α-cristobalite SiO2(101) with 4.9 single silanols per nm², band of the symmetric C-H stretch of CH3 bonded to Si (3 modes per cell) at the reacting site before the step O-SiMe3* + SiH2Cl2 → O-SiH2Cl* + SiMe3Cl (earlier: SiMe3(NMe2) binds at O-H and loses NMe2 as HNMe2), 1.6 nm² cell by rev-vdW-DF2 -> average bond length for the stretching mode 1.103 Å
Ru(0001) with a (2×2) O adlayer at quarter-monolayer coverage in hcp hollows, band of the Zn-C stretch of CH2 bonded to C and Zn (one mode per cell) at the reacting site after the step ZnEt2 → ZnEt* + Et*, 1.0 nm² per periodic cell by DFT-PBEsol (remark: the product may have lower forms) -> average bond length for the stretching mode 1.947 Å
pristine Mo(110) slab, band of the symmetric N-C stretch of CH3 bonded to N (one mode per cell) at the reacting site after the step SiMe3(NMe2) → SiMe3* + NMe2*, 1.1 nm² per periodic cell by r²SCAN+rVV10 (remark: the product may have lower forms) -> average bond length for the stretching mode 1.468 Å, interatomic force constant along the bond axis, from the Cartesian Hessian 17.7 eV/Å²
hydroxyl-terminated monoclinic HfO2(-111) with 2.3 terminal and 2.3 bridged OH per nm², band of the Hf-O stretch of OH bonded to Hf (mixed with the torsion of OH bonded to Hf; 3 modes per cell) at the reacting site before the step O-H* + HfI4 → O-HfI3* + HI, 1.3 nm² per periodic cell by r²SCAN+rVV10 -> average bond length for the stretching mode 2.037 Å, interatomic force constant along the bond axis, from the Cartesian Hessian 12.6 eV/Å²
Si(110) covered with hydrogen except at the reacting site, band of the Si-H stretch of SiH bonded to three Si (2 modes per cell) beside the reacting site before the step AsH3(g) → AsH2* + H* (at two bonded surface atoms (bare Si and bare Si)), 1.3 nm² per periodic cell by rev-vdW-DF2 -> average bond length for the stretching mode 1.509 Å
β-Si3N4(0001) with 6.0 OH and 6.0 NH per nm², band of the O-H stretch of hydrogen-bonded OH bonded to Si (the lower in wavenumber of 2 such; one mode per cell) at the reacting site after the step O-H* + Hf(NMe2)4 → O-Hf(NMe2)3* + HNMe2, 1.5 nm² cell by rev-vdW-DF2 (remark: the product may have lower forms) -> average bond length for the stretching mode 0.993 Å